DFT results

* K₂Na₂SSe (P4mm, tetragonal), neutral K self-interstitial, supercell size: 24 atoms: HSE06 computed widest band gap in the vicinity of the Fermi level 3.041 eV, computed energy separation between the highest filled and lowest empty states 0.000 eV